| Compound | System | Theory | Remark | Result |
|---|---|---|---|---|
| the reaction Ti(NH2)(HF)F3* → Ti(NH2)F3* + HF* on N/Ti-terminated TiN(100) | - | harmonic transition-state theory on rev-vdW-DF2 | this method missed its lab check on barriers; freeing the products takes more than this barrier; a reactant or product has no intact minimum | log10 of the forward rate constant in s⁻¹ at 200 °C 11.0; log10 of the forward rate constant in s⁻¹ at 300 °C 11.3; log10 of the forward rate constant in s⁻¹ at 400 °C 11.5 |
| AlH3Cl* dissociation to AlH3* + Cl* at the (0001) surface of ruthenium | - | harmonic transition-state theory on rev-vdW-DF2 | this method missed its lab check on barriers; DFT didn't follow the whole path | log10 of the forward rate constant in s⁻¹ at 200 °C 4.4; log10 of the forward rate constant in s⁻¹ at 300 °C 5.8; log10 of the forward rate constant in s⁻¹ at 400 °C 6.8; log10 kb (s⁻¹ per site, unit coverages) at 300 °C 8.9 |
| elementary step BH* → B* + H* on O/Mo(110) (O precoverage 8.0 nm⁻²) | 1.12 nm² cell | harmonic transition-state theory on rev-vdW-DF2 | this method missed its lab check on clean surfaces' barriers; the barrier may be too high, as the path starts above the reactants' lowest state | log10 of the forward rate constant in s⁻¹ at 200 °C 7.9; log10 of the forward rate constant in s⁻¹ at 300 °C 8.8; log10 of the forward rate constant in s⁻¹ at 400 °C 9.4; log10 kb (s⁻¹ per site, unit coverages) at 300 °C 9.5 |
| CH2CHCH + O → CHCHCH + OH reaction with all species adsorbed on Rh(211) | - | harmonic transition-state theory on r2SCAN+rVV10//rev-vdW-DF2 | the same calculation in rev-vdW-DF2 missed its lab check on barriers; the slab's lower magnetic state isn't used | log10 of the forward rate constant in s⁻¹ at 200 °C, per site at unit coverages 2.4; log10 of the forward rate constant in s⁻¹ at 300 °C, per site at unit coverages 4.3; log10 of the forward rate constant in s⁻¹ at 400 °C, per site at unit coverages 5.6; log10 kb (s⁻¹ per site, unit coverages) at 300 °C -0.3 |